Formula, Symmetry, Theory, Reflectivity (450 nm) [%], Reflectivity (550 nm) [%], Reflectivity (633 nm) [%], Reflectivity (650 nm) [%]
tetragonal MgRhPt6, "P4/mmm, tetragonal", r2SCAN, 66, 71, 73, 73